First-principles data

[HSE06 ΔSCF on r2SCAN+rVV10 geometries] hydroxylated wurtzite ZnO(0001) surface with 5.6 OH per nm² in bridge sites, surface Zn atom (bonded to 3 O, and to O of the adsorbate; 1.2 Å below the adsorbate-free surface's top heavy atom) beside reacted iPrOH (split into C3H7O (on Zn) and H (on O)), adsorbed at an areal density of 0.92/nm² (remark: the slab has an unscreened polarization field; the slab's own field lowers the top's lines by roughly 0.2 eV against the substrate's; other products may be lower): zinc 2p3/2 core-electron binding energy shift (ΔCEBE) from the same level in the substrate = 0.18 eV